DFT results

[DFT (r2SCAN)] CrThN2 (space group P4/mmm): largest atomic moment = 2.08 μB, magnetisation = 0.00 T, size of the spin polarisation at Fermi level = 0.00 %, lead of parallel spins over the best other order = -219.9 meV per magnetic atom
[r2SCAN+U+rVV10] YFeO2(AsO4) (space group P-1): largest atomic moment = 3.44 μB, magnetisation = 0.00 T, lead of parallel spins over the best other order = -33 meV per magnetic atom
[DFT (r2SCAN)] antiperovskite Mn3ZnN (space group Pm-3m): largest atomic moment = 3.02 μB, magnetisation = 0.00 T, size of the spin polarisation at Fermi level = 0.00 %, lead of parallel spins over the best other order = -23 meV per magnetic atom [experiment: ordered moment 1 μB (cubic, for Mn, 4.2 K, Mn II site)]
[DFT (r2SCAN)] NiPd2 (space group I4/mmm): largest atomic moment = 1.08 μB, magnetisation = 0.46 T, size of the spin polarisation at Fermi level = 73 %, lead of parallel spins over the best other order = 27 meV per magnetic atom
[r2SCAN+rVV10] CsRb3Cr3VCl12 (space group R-3): largest atomic moment = 3.45 μB, magnetisation = 0.21 T, lead of parallel spins over the best other order = -14.1 meV per magnetic atom
[r2SCAN+U] Ag7Mg7Fe3AlO3F27 (space group P3) (remark: the magnetic order is undecided): largest atomic moment = 3.86 μB, magnetisation = 0.10 T, lead of parallel spins over the best other order = -222 meV per magnetic atom
[hybrid DFT (HSE06)] Li3MgNi3RuO8 (space group P2): largest atomic moment = 1.69 μB, magnetisation = 0.00 T, lead of parallel spins over the best other order = -31 meV per magnetic atom
[DFT (r2SCAN)] YNi2C2 (space group Pm) (remark: the magnetic order is undecided): largest atomic moment = 0.89 μB, magnetisation = 0.11 T, size of the spin polarisation at Fermi level = 27 %, lead of parallel spins over the best other order = 0.0 meV per magnetic atom